| formula | symmetry | method | volume per atom [Å3/atom] |
|---|---|---|---|
| CaY2Co2 | R-3m | PBEsol | 25.4 |